| formula | functional | log10 of the gate leakage current density [A/cm²] |
|---|---|---|
| NbN/1.8 nm HfO2/1 nm SiO2 (cap plane: 1 Sr, O plane: 3 N, 2nd-plane vacancies: 2) | Tsu-Esaki tunnelling with the PBEsol/HSE06 barrier and PBEsol band mass | -6.73 |